Calculated properties

derived from perturbation theory for the dielectric response (r²SCAN) run on YSeCl (P2_1/m) finished: in-plane birefringence Δn = 0.141
derived from perturbation theory for the dielectric response (r²SCAN) run on HgSCN (C2/m) finished: in-plane birefringence Δn = 0.874
derived from perturbation theory for the dielectric response (r²SCAN) run on LiSbO2 (C2/c) finished: in-plane birefringence Δn = 0.100
derived from perturbation theory for the dielectric response (r²SCAN) run on tin monoxide (SnO) (Pmc2_1) finished: in-plane birefringence Δn = 0.269
derived from perturbation theory for the dielectric response (r²SCAN) run on antimony selenoiodide (SbSeI) (Pmn2_1) finished: in-plane birefringence Δn = 1.609
derived from perturbation theory for the dielectric response (r²SCAN) run on SbAsO3 (P2_1) finished: in-plane birefringence Δn = 0.084